Compound  Symmetry  Case  Method  Remark  Electron effective mass m* [m_0]  measured
Ge4SSe2Te  Pm  -  LDA  doubtful  0.22  -
CaCd2P2  P-3m1  at a pressure of 1.5 GPa  PBEsol  -  0.13  -
Ga2Al2GeO8  C2/m  -  r2SCAN  -  0.34  -
YAl3O6  R3  -  r2SCAN  -  0.47  -
ordered Sn0.1Si0.9  Imm2  -  PBE  doubtful  0.25  -
PbSnZr2O6  P4/mmm  -  PBE  doubtful  0.27  -
ordered Sc0.5In0.5N  R-3m  at a pressure of 4 GPa  PBEsol  -  0.70  -
h-WO3  P6/mmm  at a pressure of 1.5 GPa  r2SCAN  -  0.28  WO3 (P21/c) at ambient pressure: electron mass = 0.9 m_e (298 K, approximate value)